When NaLaZr2O6 [Cmmm] is calculated with GGA-PBE, the density is 5.277 g cm⁻³, the average nearest-neighbor distance is 2.192 Å, the a is 8.114 Å, the unit-cell edge length b is 8.201 Å, the unit-cell parameter c is 4.165 Å and the average of the 6 shortest interatomic distances from the Zr site is 2.094 Å.

We ran GGA-PBE on Na2LiAsO4 [P-6m2] and found that its density is 3.280 g cm⁻³, its average nearest-neighbor distance is 1.975 Å, its a is 3.479 Å, its unit-cell parameter c is 9.266 Å and its average of the 5 shortest interatomic distances from the As site is 1.884 Å.

When MoNb2N3 [P-3m1] is calculated with GGA-PBEsol, the density is 8.707 g cm⁻³, the average nearest-neighbor distance is 2.166 Å, the a is 3.085 Å, the unit-cell parameter c is 7.491 Å and the average of the 6 shortest interatomic distances from the Mo site is 2.171 Å.

When Ge2Ga2Se5 [P-3m1] is calculated with rev-vdW-DF2, the density is 5.665 g cm⁻³, the average nearest-neighbor distance is 2.651 Å, the a is 3.832 Å, the unit-cell parameter c is 15.66 Å and the average distance from the Se site to its first coordination shell is 2.728 Å.

We ran GGA-PBE on Na2ReSe4 [P-62m] and found that its density is 5.616 g cm⁻³, its average nearest-neighbor distance is 2.645 Å, its a is 12.95 Å, its unit-cell parameter c is 3.349 Å and its average of the 6 shortest interatomic distances from the Re site is 2.508 Å.

When spinel Ni3O4 is calculated with GGA-PBEsol (remark: not the ground state; doubtful), the density is 6.200 g cm⁻³, the average nearest-neighbor distance is 1.891 Å, the a is 8.012 Å and the average of the 4 shortest interatomic distances from the Ni site is 1.909 Å.

We ran GGA-PBE on zinc orthostannate [Pbam] and found that its density is 6.147 g cm⁻³, its average nearest-neighbor distance is 1.981 Å, its a is 5.256 Å, its unit-cell edge length b is 9.738 Å, its unit-cell parameter c is 3.309 Å and its average of the 6 shortest interatomic distances from the Zn site is 2.343 Å. As measured, Zn2SnO4 (spinel, Fd-3m) has a density of 6.393 g/cm³ (X-ray density).

We ran DFT-LDA on Li2TaSbO6 [C2/m] and found that its density is 5.984 g cm⁻³, its average nearest-neighbor distance is 1.990 Å, its a is 5.036 Å, its unit-cell edge length b is 9.450 Å, its unit-cell parameter c is 9.923 Å and its β (conventional cell) is 104.1 °.

When bismuth oxyselenide [R3m] is calculated with rev-vdW-DF2, the density is 8.726 g cm⁻³, the average nearest-neighbor distance is 2.522 Å, the a is 3.794 Å, the unit-cell parameter c is 24.23 Å and the average of the 3 shortest interatomic distances from the Se site is 2.814 Å.

We ran GGA-PBEsol on ordered Mg0.2Cd0.2Hg0.6S [Imm2] and found that its density is 6.061 g cm⁻³, its average nearest-neighbor distance is 2.509 Å, its a is 4.135 Å, its unit-cell edge length b is 4.135 Å, its unit-cell parameter c is 28.80 Å and its average of the 4 shortest interatomic distances from the S site is 2.520 Å.

We ran GGA-PBEsol on HfW2CN2 [P-3m1] and found that its density is 15.45 g cm⁻³, its average nearest-neighbor distance is 2.187 Å, its a is 3.103 Å, its unit-cell parameter c is 7.557 Å and its average of the 6 shortest interatomic distances from the W site is 2.184 Å.

We ran GGA-PBE on ordered Cd0.5Hg0.5CS3 [R-3] and found that its density is 4.135 g cm⁻³, its average nearest-neighbor distance is 1.920 Å, its a is 6.093 Å, its unit-cell parameter c is 19.84 Å and its average of the 6 shortest interatomic distances from the Hg site is 2.779 Å.

When HfWSiGeO8 [Imm2] is calculated with GGA-PBEsol, the density is 8.026 g cm⁻³, the average nearest-neighbor distance is 1.854 Å, the a is 6.456 Å, the unit-cell edge length b is 6.546 Å, the unit-cell parameter c is 5.787 Å and the average of the 6 shortest interatomic distances from the W site is 2.013 Å.

We ran GGA-PBEsol on IrCu2Al3 [Fmm2] and found that its density is 8.039 g cm⁻³, its average nearest-neighbor distance is 2.458 Å, its a is 4.664 Å, its unit-cell edge length b is 9.302 Å, its unit-cell parameter c is 7.621 Å and its average of the 13 shortest interatomic distances from the Ir site is 2.767 Å.

We ran GGA-PBEsol on TiZr2NbN4 [Cmmm] and found that its density is 7.220 g cm⁻³, its average nearest-neighbor distance is 2.194 Å, its a is 6.299 Å, its unit-cell edge length b is 8.861 Å, its unit-cell parameter c is 3.125 Å and its average of the 6 shortest interatomic distances from the Ti site is 2.175 Å.

When Al3C2Si [P6_3/mmc] is calculated with GGA-PBEsol, the density is 3.139 g cm⁻³, the average nearest-neighbor distance is 2.164 Å, the a is 3.006 Å, the unit-cell parameter c is 17.99 Å and the average distance from the Al site to its first coordination shell is 2.076 Å.